Simulation summary

crystal  space group  case  functional  median free path of the heat carriers [nm]  thermal-conductivity-weighted median phonon group velocity [km s⁻¹]  thermal-conductivity-weighted median phonon lifetime [ps]
NiGaO₃  P1̄  600 K  r²SCAN+U  22  3.8  4.5
Sr3Ge2P4  P21/c  at 600 K  r²SCAN+rVV10  32  2.6  10